r2SCAN molecular dynamics predicts that the recoil ejection of Si from the surface of dimerized Si(100) (2×1) with a single Cl chemisorbed on every dimer atom (out-of-plane outward kick to Si, recoil energy 13.44 eV, surface bonds 4 Si-Si, 3.15 Å below the highest atom, 1.18 nm² cell, T 0 K, one MD run) has a kinetic energy of Si along the surface normal at t = 5.71 fs of 11.87 eV, a kinetic energy of Si along the surface normal at t = 12.03 fs of 8.99 eV, a kinetic energy of Si along the surface normal at t = 17.96 fs of 7.29 eV, a kinetic energy of Si along the surface normal at t = 25.81 fs of 5.50 eV, a kinetic energy of Si along the surface normal at t = 34.89 fs of 3.65 eV and a kinetic energy of Si along the surface normal at t = 45.49 fs of 2.35 eV.